Computed values

amorphous In-Ga-Zn-O (In:Ga:Zn = 1:3:6), O atom (bonded to 1 In, 1 Ga and 2 Zn; 3.00 Å from the defect) at an O vacancy holding two H (charge 0; as two H on metals; the missing O was bonded to 1 In, 1 Ga and 2 Zn; nearest metals Ga at 1.8 Å, Zn at 1.8 Å, Zn at 2.5 Å, In at 2.9 Å and Zn at 3.5 Å) / HSE06 on r2SCAN geometries (remark: such values missed their lab check; a learned potential made the glass; includes a lasting rearrangement of the glass) / C_Q (e²qQ/h) of ¹⁷O 2.61 MHz
gaseous CS2, name: carbon disulfide / B2GP-PLYP-D3(BJ)//ωB97X-D3(BJ) (remark: not checked against measurements) / EA_adiab 0.34 eV / anion vertical detachment energy 1.14 eV
[Zn(C$_{4}$H$_{5}$O$_{6}$)(H$_{2}$O)$_{4}$]+ in aqueous media, octahedral, singlet, ligand bound by 1 alcohol OH and 1 carboxyl O, protonated at alcohol O, carboxyl O and coordinated alcohol O; ligand, in any protonation state: L-tartrate / B3LYP-D4/C-PCM with no outer waters / largest harmonic vibrational wave number ν̃ 3826 1/cm
reaction Mo(N(CH3)2)* + H* → Mo* + HN(CH3)2* on Si-terminated Mo5Si3(110) / rev-vdW-DF2 (remark: this method puts whole depositions too far uphill) / ΔE$_{rxn}$ (species adsorbed separately) 1.14 eV
GeH$_{2}$Br⁺ formation from gas-phase GeH$_{3}$Br (e⁻ + GeH$_{3}$Br → GeH$_{2}$Br⁺ + H + 2e⁻) / ωB97M-V//ωB97X-D3(BJ) (remark: not checked against measurements) / thermochemical reaction threshold ΔE(0 K) 11.29 eV
gaseous AlF(OH)⁺, singlet, cation of: fluoro(hydroxo)aluminium / ωB97X-D3(BJ) / R_Al–F 1.596 Å / R_Al–O 1.585 Å / ∠F–Al–O 180 degrees
clean RuAl(110) slab, surface Ru atom (bonded to 6 Al and 4 Ru, and to Cl of the adsorbate; level with the adsorbate-free surface's top heavy atom; one of 2 alike) beside reacted SOCl2 (split into OS (on Al and Ru) and 2 × Cl (on Al and Ru)), adsorption density 1.00 nm⁻² / RPBE ΔSCF on r2SCAN+rVV10 geometries (remark: its lab check passed, but had no case like this; other products may be lower) / Ru 3d5/2 relative binding energy (substrate line set to zero) -0.03 eV
amorphous HfO$_{2}$/monolayer MoS$_{2}$ stack, O vacancy (charge +2; 6.1 Å into the amorphous HfO2 from the interface; nearest its centre are O at 2.3 Å, O at 2.3 Å and O at 2.4 Å) in a stack / PBEsol on HSE06+D3(BJ) geometries (remark: atoms' shifts narrowly missed their lab check; one small model of the interface; includes a wider rearrangement of the stack) / defect-induced initial-state O 1s binding-energy shift for one atom 2.7 Å from the defect center (higher-valued of 2 site types at that distance) 0.43 eV / defect-induced initial-state Hf 4f core-level shift for one atom 2.7 Å from the defect center 0.10 eV / defect-induced initial-state Hf 4f core-level shift for one atom 2.8 Å from the defect center -0.11 eV / defect-induced initial-state O 1s core-level shift for one atom 2.8 Å from the defect center 0.42 eV / defect-induced initial-state Hf 4f core-level shift for one atom 3.0 Å from the defect center 0.21 eV / defect-induced ΔE$_{B}$(O 1s) (initial state, one atom 3.5 Å from the defect center, lower of 2 distinct values there) 0.13 eV
adlayer of TiCp on Si-terminated C54-TiSi2(111), supercell area of 1.82 nm² / r2SCAN+rVV10//rev-vdW-DF2 (remark: not checked against measurements; a forced packing, past saturation; may be too high, as it was run without spin) / mean reaction energy per adsorbate for forming the adlayer from Ti(s), CH$_{4}$(g) and H$_{2}$(g), at 4.4 nm⁻² 4.66 eV
Ti(HI)(NH)I/TiN(100) with mixed N/Ti termination / rev-vdW-DF2 / d(Ti_ads–N_surf), shortest 1.99 Å / shortest Ti-Ti bond length at the adsorbate/surface interface 2.81 Å / d(I_ads–Ti_surf), shortest 3.10 Å / d(N_ads–Ti_surf), shortest 2.04 Å / longest intra-adsorbate Ti-I bond length 2.71 Å / r(I–H) within the adsorbate 1.79 Å
hybrid organosilica glass (SiCOH) with CH$_{2}$ substituted for one in four bridging oxygens (simulation cell Si$_{32}$C$_{16}$O$_{48}$H$_{32}$), reaction Si-O + HBr → Si-Br + H-O of one molecule with one Si-O bond, at one Si–O–Si linkage of 130°, 1.63 Å breaking bond selected for a low-energy saddle point, target Si bonded to 3 O and 1 C, leaving O to 2 Si / PBE0-D3(BJ) on r2SCAN+rVV10 geometries (remark: the glass is a bond-switching model) / calculated E$_{g}$ (Γ point, unreacted cell without the molecule) 7.01 eV / calculated Γ–Γ gap of the periodic cell at the reactant-complex geometry 7.01 eV
CH$_{3}$NC(CH$_{2}$)NCH$_{3}$ adsorbed on a silicon-terminated CoSi$_{2}$(111) slab precovered with 5.4 chlorine atoms per nm², supercell area of 1.12 nm² / rev-vdW-DF2 (remark: the surface itself rearranges; the layer has a lower arrangement that the search missed) / d(C_ads–Si_surf), shortest 1.89 Å / d(C_ads–Co_surf), shortest 2.13 Å / d(N_ads–Si_surf), shortest 1.72 Å / r(C–C) within the adsorbate 1.55 Å / r(C–N) within the adsorbate 1.46 Å